First-principles data

GeS2 (germanium disulphide) (No. 137) / rVV10 / hole mass (harmonic mean over directions) 1.229 m_e
Mg2PbZn2Te5 (R3m) / vdW-DF-C09 / hole mass (harmonic mean over directions) 0.837 m_e
CuGe2O5 (P-1) / r2SCAN meta-GGA (remark: doubtful) / hole mass (harmonic mean over directions) 2.260 m_e
ZnPtF6 (R-3) / HISS / hole mass (harmonic mean over directions) 2.918 m_e
As1 Ru1 Se1 (No. 14) / r2SCAN meta-GGA / hole mass (harmonic mean over directions) 0.908 m_e
C2H3N (methyl cyanide) (No. 14), at 3 GPa / r2SCAN+D3(BJ)-ATM / hole mass (harmonic mean over directions) 3.097 m_e
C2 F3 N1 (No. 14), at 1.5 GPa / r2SCAN+D3(BJ)+SOC (remark: doubtful) / hole mass (harmonic mean over directions) 5.549 m_e
rutile tin(IV) oxide (No. 136), -1.5% (100) biaxial strain / DFT-LDA / hole mass (harmonic mean over directions) 1.484 m_e / energy relative to the unstrained cell 3.467 meV/atom / mean in-plane stress, positive in tension -3.063 GPa
Hg6 Pb2 S1 Se4 Te3 (No. 42) / r2SCAN meta-GGA (remark: doubtful) / hole mass (harmonic mean over directions) 0.343 m_e
Cd1 Li2 S2 Se2 Si1 (No. 9), under biaxial strain of +1.5% in the (001) plane, other dimensions fixed / r2SCAN meta-GGA / hole mass (harmonic mean over directions) 0.902 m_e / energy relative to the unstrained cell 2.786 meV/atom / mean in-plane stress, positive in tension 1.421 GPa
Mg1 S1 Se2 Zn2 (No. 36) / DFT (PBEsol) / hole mass (harmonic mean over directions) 0.394 m_e
Cs2 Si1 Zn1 (No. 63) / optB88-vdW / hole mass (harmonic mean over directions) 0.530 m_e
F6 Pd1 Sr1 (No. 166) / N12 (remark: doubtful) / hole mass (harmonic mean over directions) 4.839 m_e
Ag1 Bi2 F1 S3 (No. 11) / EV93 (remark: doubtful) / hole mass (harmonic mean over directions) 0.564 m_e
HgBr2 (Cmc21) / r2SCAN+D3(BJ) (remark: doubtful) / hole mass (harmonic mean over directions) 1.333 m_e
Cs2 H2 S1 Se1 (No. 2) / MGGAC / hole mass (harmonic mean over directions) 1.374 m_e
Bi4 Cs1 K2 Rb1 Sr4 (No. 107), +1.6% (001) biaxial strain / WC / hole mass (harmonic mean over directions) 0.679 m_e / median energy of the optical transitions 2.823 eV / energy relative to the unstrained cell 1.318 meV/atom / mean in-plane stress, positive in tension 0.307 GPa
Al3 B1 In1 P5 (No. 8) / r2SCAN meta-GGA / hole mass (harmonic mean over directions) 0.340 m_e
I4 Sb4 Se3 Te1 (No. 156) / r2SCAN+D4 / hole mass (harmonic mean over directions) 0.596 m_e
WOBr4 (tungsten tetrabromide oxide) (No. 79) / GLLB-SC / hole mass (harmonic mean over directions) 0.844 m_e
Ba1 K1 P1 (No. 216) / AK13 (remark: doubtful) / hole mass (harmonic mean over directions) 1.924 m_e
Ca1 O3 Zn2 (No. 71) / mBJ / hole mass (harmonic mean over directions) 1.377 m_e
K2 Mo2 O8 Pb1 (No. 166), lattice parameters set to Tl2PbMo2O8 values / DFT (PBEsol) / hole mass (harmonic mean over directions) 1.166 m_e
C8H8OS2 (P-1), +1.5% biaxial strain in the (001) plane, other dimensions held / rVV10 (remark: doubtful) / hole mass (harmonic mean over directions) 5.411 m_e
Ba2 Bi2 O7 (No. 12) / vdW-DF-cx (remark: doubtful) / hole mass (harmonic mean over directions) 2.080 m_e
Al3 Ga3 In2 N8 (No. 156) / DFT (PBEsol) / hole mass (harmonic mean over directions) 0.667 m_e
Rb3K2LiSb2 (R-3m) / r2SCAN meta-GGA (remark: doubtful) / hole mass (harmonic mean over directions) 1.407 m_e
Cd2 O4 Ti1 (No. 95) / r2SCAN meta-GGA / hole mass (harmonic mean over directions) 1.333 m_e
Ga2 O5 Pb2 (No. 71) / r2SCAN meta-GGA (remark: doubtful) / hole mass (harmonic mean over directions) 1.977 m_e
CsMnBr3 (caesium manganese bromide) (No. 194), under biaxial strain of +2% in the (0001) plane, other dimensions fixed / DFT (PBEsol) (remark: not the ground state; doubtful) / hole mass (harmonic mean over directions) 1.195 m_e
LaY3Hf4O14 (R-3m), -1.5% biaxial strain in the (0001) plane, other dimensions held / vdW-DF2 (remark: doubtful) / hole mass (harmonic mean over directions) 0.801 m_e
Ti2Pt2InSb (I-42d), +1.2% biaxial strain in the (001) plane / r2SCAN meta-GGA / hole mass (harmonic mean over directions) 0.785 m_e / energy relative to the unstrained cell 3.404 meV/atom / mean in-plane stress, positive in tension 2.376 GPa